Calculated properties

Ag2CrInO4 in C2/m by PBEsol+U (remark: not the ground state) → largest local spin magnetic moment μ_spin 2.944 Bohr magnetons
YRhNi in Imma by PET-OMat-S (machine-learned potential) → enthalpy of formation -0.61 eV per atom
rhombohedral RbReCl6 in R-3, No. 148 by r²SCAN (remark: without LO-TO splitting) → highest Γ-point phonon frequency 372 cm-1
monoclinic PtSBr2 in P21/m, No. 11 by LDA → harmonic mean of the directional hole effective masses 1.226 m0
tetragonal TiAgAl2 in P4mm, No. 99 by OFR2 → mean atomic volume 16.0 Å³/atom
hexagonal Hf4SnC2Se in P-6m2, No. 187 by vdW-DF → electronic DOS in a window of about ±0.2 eV centered on the Fermi energy 0.318 states/eV per atom
triclinic NaGaGeSeS3 in P1, No. 1 by r²SCAN → lowest ω_opt(Γ) (< 0 if imaginary) 68.57 cm-1, average high-frequency dielectric constant 4.726, directionally averaged long-wavelength refractive index 2.174
tetragonal HfPtPdAg in I-4m2, No. 119 by r²SCAN → mean atomic volume 16.5 Å³/atom
Ta2Co3Cu in R-3m, +2.25% shear strain between [0001] and [1-100] by optB86b-vdW → calculated energy band gap 0.00 eV
triclinic TlTeH in P-1, No. 2 by LDA (remark: without LO-TO splitting) → highest Γ-point phonon frequency 4154 cm-1
trigonal MgPdInSn in P3m1, No. 156 by LDA → mean atomic volume 22.1 Å³/atom
tetragonal YNbO4 in I41/amd, No. 141 by HSE06+BSE → binding energy of the lowest Q = 0 exciton 0.829 eV, lowest dipole-allowed exciton energy 5.028 eV, refractive index at 589 nm including excitonic effects 2.054